First-principles data

At the DD-RSH-CAM level, a gold substitutional (Au_C) in cubic diamond (carbon) shows a d_min(Au–C), q = +2 of 1.89 Å, an off-center distance of the Au dopant, charge state +2 of 0.07 Å, a d_min(Au–C), q = +1 of 1.89 Å, an off-center distance of the Au dopant, charge state +1 of 0.05 Å, a d_min(Au–C), q = 0 of 1.90 Å and an off-center distance of the Au dopant, charge state 0 of 0.00 Å.